Computed values

According to HSE06-D3(BJ) on r²SCAN+rVV10 geometries, a single Ar atom with free-standing divacancy-containing graphene (remark: r2SCAN+rVV10 missed its lab check on the few such cases measured; bonds of the sheet break open; the top is a crossing of two spin states, not a saddle; the spin crossing may be too high; partly strain, at r2SCAN+rVV10's lattice constant) has a ΔE (free gas → permeation TS) of 7.59 eV and a translocation barrier measured from the physisorption minimum of 7.69 eV.
According to transition-state theory on r²SCAN+rVV10, one HF molecule in B-doped silica glass with B/Si = 4/15 (simulated as Si30B8O72) (at one cell's bottleneck, in a ring of 8 Si and 8 O atoms, centred 2.22 Å from the nearest atom of the undisturbed glass, closest contact H to O 1.70 Å) (remark: not checked against measurements; the glass is a bond-switching model; uncertain by an order of magnitude or more; a real film may be far more permeable) has a log_10 of the 200 °C dilute-gas permeability through that cell, expressed in mol s⁻¹ m⁻¹ Pa⁻¹ of -14.8, a log_10 of the 400 °C dilute-gas permeability through that cell, expressed in mol s⁻¹ m⁻¹ Pa⁻¹ of -14.7 and a log_10 of the 900 °C dilute-gas permeability through that cell, expressed in mol s⁻¹ m⁻¹ Pa⁻¹ of -14.5.
At the r2SCAN level, an O atom (neighbours Ga at 1.86 Å (which has 4 O), In at 2.14 Å (5 O), In at 2.17 Å (5 O); 2.06 Å from the defect) at an O vacancy (charge +2; the missing O was bonded to 3 In; nearest metals In at 2.0 Å, In at 2.3 Å, In at 2.4 Å, Ga at 3.1 Å and Ga at 3.4 Å) in amorphous 3:2:1 indium-gallium-zinc oxide (remark: not checked against measurements; a learned potential made the glass; without the cell's charged background, about 0.2 eV higher per unit of positive charge; with the core hole its sign may differ) shows an initial-state O 1s core-level binding energy shift relative to the O average in the defect-free film of 0.87 eV and an initial-state contribution to the O 1s binding energy shift, referenced to the same atom with no defect present of 0.85 eV.
At the HSE06-D3(BJ)//r²SCAN+rVV10 level, the reaction OH* + H* → H2O(g) (recombinative desorption) at two neighbouring top atoms (Al-OH and Al-H) on otherwise H-covered AlN(0001) (H on three top atoms in four, 1.00 nm² cell) (remark: not checked against measurements) shows a ΔE_rxn (separated products) of 4.01 eV, a surface reaction energy excluding product desorption of 2.09 eV and a desorption energy of the gas-phase product of 1.92 eV.
According to LC-ωPBE-D3(BJ)/SMD//B3LYP-D4, the HF2⁻-mediated aqueous cleavage, with NH4⁺, of the Si-Si bond of Si(OH)2-Si on a cage edge, in a ten-atom silicon cluster model capped with H mimicking a (100) face (reactants plus 3 explicit H2O, preformed etchant complex conc. 1 M, associative mechanism) (remark: this method missed its lab check) has a ΔG_RC relative to isolated reactants (T = 25 °C) of 10.3 kJ mol⁻¹, a ΔG_TS1 relative to the sum of the isolated reactants (Si–F bond making, T = 25 °C) of 50.7 kJ mol⁻¹, a G_rel of the 1st intermediate (adduct, T = 25 °C, referenced to separated reactants) of 46.1 kJ mol⁻¹, a Gibbs energy change from the separated reactants to transition state 2 (Si–Si bond scission) at 25 °C of 60.3 kJ mol⁻¹, a Gibbs free energy of the second intermediate (bond cleaved, new group on the central atom) relative to the separated reactants at 25 °C of 49.7 kJ mol⁻¹ and a G_rel of the 3rd TS (3 H transfers, T = 25 °C, separated reactants as reference) of 54.8 kJ mol⁻¹.
At the PBEsol ΔSCF on HSE06 geometries level, an Al atom (bonded to 4 O at 1.75 to 1.80 Å; 2.0 Å from the defect's centre; 3.4 Å into the amorphous Al2O3 from the interface) at an O vacancy (charge +2; 1.7 Å into the amorphous Al2O3 from the interface) in a stack of Al2O3/cation-terminated In0.5Ga0.5As(001) (remark: atoms' shifts narrowly missed their lab check; one small model of the interface; the alloy is an ordered stand-in; the frozen core made Al's shifts 12% off in test molecules) shows an Al 2p core-level shift (CLS) referenced to the same atom in the defect-free cell of 1.39 eV, an Al 2p binding-energy shift excluding final-state screening, vs. the same atom with no defect of 1.27 eV and a screening part of the defect-induced Al 2p core-level shift (same atom, with vs. without the defect) of 0.12 eV.
According to HSE06 on r²SCAN geometries, an O atom (bonded to 2 Ga and 2 Zn; 2.91 Å from the defect) at an O vacancy holding two H (charge +2; as one H on metal and a hydroxyl; the missing O was bonded to 2 Ga and 1 Zn; nearest metals Ga at 1.9 Å, Ga at 1.9 Å, Ga at 2.9 Å, Zn at 3.0 Å and Zn at 3.3 Å) in Ga-Zn-O in the amorphous phase (Ga:Zn at. ratio 1:2) (remark: such values missed their lab check; a learned potential made the glass) has a ¹⁷O QCC (C_Q) of 2.67 MHz.
According to r2SCAN, Ru-doped Σ13 (320)[001] symmetric tilt grain boundary in fcc Cu (solute coverage of one atom per 0.69 nm²) (remark: only its sign was checked against measurements) has a solute-induced change in the work of separation per solute atom in the Rice-Wang model, lowest-energy site on either fracture surface (negative = embrittling) of 0.07 eV and an areal change in separation energy caused by the solute, for the most favorable site on either fracture surface of 0.02 J/m^2.